DFT results

C10H6Cl2N4 (P-1) / HSE06+D3 / theoretical density 1.608 g/cm³ / ⟨dNN⟩ 1.221 angstrom / lattice parameter a 5.277 angstrom / cell length b 9.198 angstrom / lattice constant c 11.61 angstrom / average distance from the Cl site to its first coordination shell 1.704 angstrom
AlGa2N2P (Imm2) / r2SCAN meta-GGA / theoretical density 4.547 g/cm³ / ⟨dNN⟩ 1.989 angstrom / lattice parameter a 3.391 angstrom / cell length b 10.14 angstrom / lattice constant c 4.789 angstrom / average distance from the Ga site to its 3 nearest neighbors 2.003 angstrom
Pd8Li (I4/mmm) / r2SCAN meta-GGA / theoretical density 10.85 g/cm³ / ⟨dNN⟩ 2.708 angstrom / lattice parameter a 8.238 angstrom / lattice constant c 3.873 angstrom / average distance from the Li site to its 12 nearest neighbors 2.718 angstrom
SnRe2S5Te (P3m1) / r2SCAN+D3(BJ) / theoretical density 6.998 g/cm³ / ⟨dNN⟩ 2.489 angstrom / lattice parameter a 3.428 angstrom / lattice constant c 18.16 angstrom / average distance from the Re site to its 6 nearest neighbors 2.480 angstrom
Sn3Zn2SeTe4 (R3m) / DFT (PBEsol) / theoretical density 6.734 g/cm³ / ⟨dNN⟩ 2.948 angstrom / lattice parameter a 4.215 angstrom / lattice constant c 51.76 angstrom / average distance from the Sn site to its 6 nearest neighbors 3.055 angstrom
La2Ag2Cu (C2/m) / r2SCAN meta-GGA / theoretical density 7.416 g/cm³ / ⟨dNN⟩ 2.840 angstrom / lattice parameter a 10.74 angstrom / cell length b 4.454 angstrom / lattice constant c 11.49 angstrom / cell angle beta (conventional cell) 114.8 deg
SrSe2 (Pnma) / DFT (PBEsol) / theoretical density 4.791 g/cm³ / lattice parameter a 11.61 angstrom / cell length b 5.717 angstrom
Al2W3 (R-3m) / r2SCAN meta-GGA / theoretical density 13.08 g/cm³ / ⟨dNN⟩ 2.657 angstrom / lattice parameter a 4.453 angstrom / lattice constant c 13.43 angstrom / average distance from the Al site to its 8 nearest neighbors 2.714 angstrom
ZrGa2F8 (C2/m) / HSE06 hybrid DFT / theoretical density 3.978 g/cm³ / ⟨dNN⟩ 1.964 angstrom / lattice parameter a 8.648 angstrom / cell length b 7.170 angstrom / lattice constant c 5.162 angstrom / cell angle beta (conventional cell) 93.57 deg
Heusler MnCo2Ge, biaxially strained by -0.8% in the (001) plane / r2SCAN meta-GGA / theoretical density 8.931 g/cm³ / ⟨dNN⟩ 2.456 angstrom / shortest Ge nearest-neighbour distance 2.456 angstrom / largest Ge–ligand distance in the first coordination shell 2.456 angstrom / strain along the (001) plane normal 0.880 %
LiCuAg2Cl4 (Pmm2) / DFT (PBEsol) / theoretical density 4.018 g/cm³ / ⟨dNN⟩ 2.370 angstrom
Ba2AgAl (R3m) / r2SCAN meta-GGA / theoretical density 3.925 g/cm³ / ⟨dNN⟩ 3.121 angstrom / lattice parameter a 4.756 angstrom / lattice constant c 26.53 angstrom / average distance from the Ag site to its 3 nearest neighbors 2.746 angstrom
La6Al2NO (Fm-3m), -2% biaxial strain in the (110) plane / r2SCAN meta-GGA / theoretical density 6.028 g/cm³ / ⟨dNN⟩ 2.693 angstrom / shortest O nearest-neighbour distance 2.495 angstrom / largest O–ligand distance in the first coordination shell 2.545 angstrom / strain along the (110) plane normal 1.386 %
NiIn2S4 (I-4) / DFT (PBEsol) / theoretical density 4.420 g/cm³ / ⟨dNN⟩ 2.292 angstrom / lattice parameter a 5.310 angstrom / lattice constant c 11.10 angstrom / average distance from the Ni site to its 4 nearest neighbors 2.216 angstrom; vs measured: NiIn2S4 (spinel, Fd-3m): density = 4.71 g/cm³ (298 K)
TlCuO2 (P63/mmc) / DFT (PBEsol) / theoretical density 8.169 g/cm³ / ⟨dNN⟩ 1.923 angstrom / lattice parameter a 3.476 angstrom / lattice constant c 11.65 angstrom / average distance from the Tl site to its 6 nearest neighbors 2.296 angstrom
Ag3SnTe4 (Pmn21) / r2SCAN meta-GGA / theoretical density 6.055 g/cm³ / ⟨dNN⟩ 2.759 angstrom / lattice parameter a 8.897 angstrom / cell length b 7.805 angstrom / lattice constant c 7.525 angstrom / average distance from the Sn site to its 4 nearest neighbors 2.793 angstrom